Simulation summary

Fe5Ge (P-3m1); WC; net magnetization 1.8 μB per atom
TaPt5 (Cmmm); r2SCAN; longest Ta–neighbour distance in the first coordination sphere 2.808 Å
Fr2NaGaCl5F (I4mm), +5.4% shear strain between [110] and [001]; r2SCAN+D3(BJ)-ATM (remark: without LO-TO splitting); highest-frequency Γ mode without LO–TO splitting 454 cm-1
zirconium oxide (ZrO2) (P42/nmc), +1% uniaxial strain along [100]; LAK; calculated smallest direct gap 4.720 eV; vs experimental value: ZrO2 (tetragonal, P42/nmc): smallest direct gap 5.87 eV (film, nanostructure, 5 nm layers in Al2O3 nanolaminate, Al2O3 absorption subtracted, optical transmission and reflection)